Calculated properties

PBEsol predicts that the (112̄0) surface of Mo₃Ru₂Ni [#187] (8.2 Å thick) has a density of states within about 0.2 eV of the Fermi level of 1.104 states/eV per atom.
SG4 gives the (001) surface of Zn₂ZrGe₂ [#63] (9.5 Å thick) a density of states within about 0.2 eV of the Fermi level of 0.468 states/eV per atom.
r2SCAN+SOC predicts that the (110) surface of TaRhAl2 [P4/mmm] (8.3 Å film) has a density of states within about 0.2 eV of the Fermi level of 0.528 states/eV per atom.
HISS gives ScNb₂Si₂ [#127] a density of states within about 0.2 eV of the Fermi level of 0.256 states/eV per atom.
r2SCAN+SOC gives the (110) surface of Sc₄Rh₃Cu [#123] (4.5 Å thick) a density of states within about 0.2 eV of the Fermi level of 0.509 states/eV per atom.
rev-vdW-DF2 gives a sheet of TaSn2S2Se4 [C2/m] (2 layers) a density of states within about 0.2 eV of the Fermi level of 0.214 states/eV per atom.
HSE06 gives SrLaNiO4 [I4mm] a density of states within about 0.2 eV of the Fermi level of 0.097 states/eV per atom, a spin polarisation near the Fermi level of 100 % and a largest spin moment on one atom of 1.201 μB.
r2SCAN predicts that the (101) surface of TiRu₅Si₄ [#123] (11.5 Å thick) has a density of states within about 0.2 eV of the Fermi level of 0.370 states/eV per atom.
r2SCAN gives a (10-10) film of Ca3PtAl3Sn2 (about 12 Å thick (on the ordered crystal's own axes), with Sr for the outermost Ca) a density of states within about 0.2 eV of the Fermi level of 0.443 states/eV per atom.
TM predicts that the (110) surface of BaMg₃ [#225] (22.0 Å thick) has a density of states within about 0.2 eV of the Fermi level of 0.750 states/eV per atom.
PBEsol predicts that the (11-20) surface of IrCo2AgAl4 [R-3m] (10.4 Å film) has a density of states within about 0.2 eV of the Fermi level of 0.571 states/eV per atom.
r2SCAN gives a (0001)-oriented film of Y₄Ru₂Ag (ca. 8 Å thick, in the ordered crystal's own setting) a density of states within about 0.2 eV of the Fermi level of 0.530 states/eV per atom.
r2SCAN gives the (100) surface of CaPt3P [I4mm] (6.0 Å film) (remark: doubtful) a density of states within about 0.2 eV of the Fermi level of 0.399 states/eV per atom.
SOGGA gives Y₃RuNi₂ [#123] a density of states within about 0.2 eV of the Fermi level of 0.522 states/eV per atom.
r2SCAN gives the (100) surface of Nb₂W₂Mo₃ [#12] (9.9 Å thick) a density of states within about 0.2 eV of the Fermi level of 0.766 states/eV per atom.
HSE06 gives the (110) surface of FePd₂Zn [#123] (3.9 Å thick) a density of states within about 0.2 eV of the Fermi level of 0.380 states/eV per atom, a spin polarisation near the Fermi level of -40.65 % and a largest spin moment on one atom of 3.506 μB.
r2SCAN gives the (110) surface of Fe₃Co₂Pt₄Ni [#25] (6.4 Å thick) a density of states within about 0.2 eV of the Fermi level of 0.727 states/eV per atom, a spin polarisation near the Fermi level of -51.84 % and a largest spin moment on one atom of 3.420 μB.
HSE06+D3(BJ) gives HfTiSe2Te2 [Cm] a density of states within about 0.2 eV of the Fermi level of 0.120 states/eV per atom.
r2SCAN+D3(BJ) predicts that the (010) surface of BaIr2Sn2 [Fddd] (8.6 Å film) has a density of states within about 0.2 eV of the Fermi level of 0.550 states/eV per atom.
rMS-RPBEl predicts that the (101̄0) surface of BaMgAu [#189] (14.0 Å thick) has a density of states within about 0.2 eV of the Fermi level of 0.756 states/eV per atom.
HSE06 predicts that the (100) surface of V₈Ir [#139] (13.3 Å thick) has a density of states within about 0.2 eV of the Fermi level of 0.732 states/eV per atom.
rMS-RPBEl gives YAlSi [P-62m] a density of states within about 0.2 eV of the Fermi level of 0.314 states/eV per atom.
HSE06 gives the (100) surface of Ti₅Sb [#65] (12.0 Å thick) a density of states within about 0.2 eV of the Fermi level of 0.732 states/eV per atom.
r2SCAN predicts that a (100)-oriented film of Ta₂WTiC₄ (thickness ≈ 9 Å) (remark: doubtful) has a density of states within about 0.2 eV of the Fermi level of 0.382 states/eV per atom.
PBEsol predicts that the (11-20) surface of NaCu4S4 [P-3m1] (5.6 Å film) has a density of states within about 0.2 eV of the Fermi level of 0.324 states/eV per atom.
HSEsol predicts that the (100) surface of Sr2NbO4 [I4/mmm] (10.0 Å film) has a density of states within about 0.2 eV of the Fermi level of 0.242 states/eV per atom.
r2SCAN+rVV10 gives the (110) surface of ordered ZrIn₀.₅Al₀.₅ [#123] (8.6 Å thick) a density of states within about 0.2 eV of the Fermi level of 0.808 states/eV per atom.
r2SCAN+D3(BJ) predicts that MgW4Ir5 [P4/mmm] has a density of states within about 0.2 eV of the Fermi level of 0.430 states/eV per atom.
LDA predicts that the (100) surface of Zr₂TiSi₂ [#127] (6.8 Å thick) has a density of states within about 0.2 eV of the Fermi level of 1.299 states/eV per atom.
HISS predicts that the (110) surface of Ca₂Zn₃Ge [#26] (3.8 Å thick) has a density of states within about 0.2 eV of the Fermi level of 0.735 states/eV per atom.
r2SCAN predicts that Ni₅Zn₂As [#139] has a density of states within about 0.2 eV of the Fermi level of 0.749 states/eV per atom.
r2SCAN gives the (100) surface of Ga₈Al₃ [#12] (12.8 Å thick) (remark: doubtful) a density of states within about 0.2 eV of the Fermi level of 0.321 states/eV per atom.